Computed values

At the DFT-HSE06 level, Hf6PtAl2 in P-62m, no. 189 shows a ΔH_f of -0.53 eV per atom.
According to rMS-RPBEl, ZrS2 in Pca21, no. 29 has a ΔH_f of -1.39 eV per atom. When ZrS2 (hexagonal, P-3m1) is measured, the formation enthalpy is -577.4 kJ/mol (298 K).
At the DFT-HSE06 level, Pt2AgZn in Pmmm shows a ΔH_f of -0.34 eV per atom.
At the DFT-r2SCAN level, Nb4GePN2 in P-6m2, no. 187 shows a ΔH_f of -0.88 eV per atom.